Simulation summary

Task: estimate the scalar-relativistic r²SCAN result for the Co + Cd system (two neutral atoms in free space) (lowest electronic state found, the interaction energy over the bare nuclei's repulsion) (remark: not checked against measurements).
Answer: screening function φ(0.7 Å) 0.0223, screening function φ(0.8 Å) 0.0152 and screening function φ(0.9 Å) 0.0108

Q: What does scalar-relativistic r²SCAN give for the Ni + Ge system (two neutral atoms in free space) (lowest electronic state found, the interaction energy over the bare nuclei's repulsion) (remark: not checked against measurements)?
A: The screening function φ(1.2 Å) is 0.00309, the screening function φ(1.3 Å) is 0.00195, the screening function φ(1.4 Å) is 0.00114, the screening function φ(1.5 Å) is 0.000580, the screening function φ(1.6 Å) is 0.000191 and the screening function φ(1.8 Å) is -0.000251.

Q: What does scalar-relativistic r²SCAN give for the Mn + Xe system (two neutral atoms in free space) (lowest electronic state found, the interaction energy over the bare nuclei's repulsion) (remark: not checked against measurements)?
A: The screening function φ(2.2 Å) is 0.000253, the screening function φ(2.4 Å) is 0.000159, the screening function φ(2.6 Å) is 0.000105, the screening function φ(2.8 Å) is 7.2e-05, the screening function φ(3 Å) is 4.95e-05 and the screening function φ(3.25 Å) is 3.05e-05.

Task: estimate the scalar-relativistic r²SCAN result for the Rh + Bi system (two neutral atoms in free space) (lowest electronic state found, the interaction energy over the bare nuclei's repulsion) (remark: not checked against measurements; lacks spin-orbit coupling, which matters here).
Answer: screening function φ(2 Å) 2.76e-05, screening function φ(2.2 Å) -5.42e-05 and screening function φ(2.4 Å) -8.63e-05

Q: What does scalar-relativistic r²SCAN give for the K + Hf system (two neutral atoms in free space) (lowest electronic state found, the interaction energy over the bare nuclei's repulsion) (remark: not checked against measurements; lacks spin-orbit coupling, which matters here)?
A: The screening function φ(2.8 Å) is -1.81e-05 and the screening function φ(3 Å) is -4.03e-05.

Q: What does scalar-relativistic r²SCAN give for the Al + Y system (two neutral atoms in free space) (lowest electronic state found, the interaction energy over the bare nuclei's repulsion) (remark: not checked against measurements)?
A: The screening function φ(0.2 Å) is 0.261, the screening function φ(0.25 Å) is 0.202, the screening function φ(0.3 Å) is 0.158, the screening function φ(0.35 Å) is 0.126, the screening function φ(0.4 Å) is 0.103 and the screening function φ(0.45 Å) is 0.0861.

Task: estimate the scalar-relativistic r²SCAN result for the As + Rh system (two neutral atoms in free space) (lowest electronic state found, the interaction energy over the bare nuclei's repulsion) (remark: not checked against measurements).
Answer: screening function φ(1.3 Å) 0.00225, screening function φ(1.4 Å) 0.00140, screening function φ(1.5 Å) 0.000805, screening function φ(1.6 Å) 0.000398, screening function φ(1.8 Å) -5.6e-05 and screening function φ(2 Å) -0.000226

Task: estimate the scalar-relativistic r²SCAN result for the O + Cl system (two neutral atoms in free space) (lowest electronic state found, the interaction energy over the bare nuclei's repulsion) (remark: not checked against measurements).
Answer: screening function φ(1.4 Å) -0.00174

Q: What does scalar-relativistic r²SCAN give for the I + Ta system (two neutral atoms in free space) (lowest electronic state found, the interaction energy over the bare nuclei's repulsion) (remark: not checked against measurements; lacks spin-orbit coupling, which matters here)?
A: The screening function φ(1.8 Å) is 0.000301, the screening function φ(2 Å) is 6.66e-05, the screening function φ(2.2 Å) is -6.53e-05 and the screening function φ(2.4 Å) is -0.000133.

Task: estimate the scalar-relativistic r²SCAN result for the Kr + Au system (two neutral atoms in free space) (lowest electronic state found, the interaction energy over the bare nuclei's repulsion) (remark: not checked against measurements).
Answer: screening function φ(2.4 Å) 2.43e-05, screening function φ(2.6 Å) 7.89e-06, screening function φ(2.8 Å) 5.49e-07 and screening function φ(3 Å) -2.78e-06

Task: estimate the scalar-relativistic r²SCAN result for the Rb + Lu system (two neutral atoms in free space) (lowest electronic state found, the interaction energy over the bare nuclei's repulsion) (remark: not checked against measurements).
Answer: screening function φ(0.35 Å) 0.0829, screening function φ(0.4 Å) 0.0646, screening function φ(0.45 Å) 0.0513, screening function φ(0.5 Å) 0.0409, screening function φ(0.6 Å) 0.0257 and screening function φ(0.7 Å) 0.0168

Task: estimate the scalar-relativistic r²SCAN result for the Nb + Te system (two neutral atoms in free space) (lowest electronic state found, the interaction energy over the bare nuclei's repulsion) (remark: not checked against measurements).
Answer: screening function φ(1.4 Å) 0.00241, screening function φ(1.5 Å) 0.00170, screening function φ(1.6 Å) 0.00115, screening function φ(1.8 Å) 0.000420, screening function φ(2 Å) 1.2e-05 and screening function φ(2.2 Å) -0.000200

Q: What does scalar-relativistic r²SCAN give for an isolated pair of neutral Kr and I atoms (lowest electronic state found, the interaction energy over the bare nuclei's repulsion) (remark: not checked against measurements)?
A: The screening function φ(3.5 Å) is -3.54e-06.

Task: estimate the scalar-relativistic r²SCAN result for the Mo + Au system (two neutral atoms in free space) (lowest electronic state found, the interaction energy over the bare nuclei's repulsion) (remark: not checked against measurements).
Answer: screening function φ(0.8 Å) 0.0118, screening function φ(0.9 Å) 0.00795, screening function φ(1 Å) 0.00541, screening function φ(1.1 Å) 0.00371, screening function φ(1.2 Å) 0.00257 and screening function φ(1.3 Å) 0.00178

Q: What does scalar-relativistic r²SCAN give for an isolated pair of neutral Al and Ba atoms (lowest electronic state found, the interaction energy over the bare nuclei's repulsion) (remark: not checked against measurements)?
A: The screening function φ(2 Å) is 0.000675, the screening function φ(2.2 Å) is 0.000268, the screening function φ(2.4 Å) is -1.47e-05 and the screening function φ(2.6 Å) is -0.000226.

Task: estimate the scalar-relativistic r²SCAN result for the Kr + Tl system (two neutral atoms in free space) (lowest electronic state found, the interaction energy over the bare nuclei's repulsion) (remark: not checked against measurements; lacks spin-orbit coupling, which matters here).
Answer: screening function φ(1.1 Å) 0.00445, screening function φ(1.2 Å) 0.00322, screening function φ(1.3 Å) 0.00237, screening function φ(1.4 Å) 0.00175, screening function φ(1.5 Å) 0.00131 and screening function φ(1.6 Å) 0.000976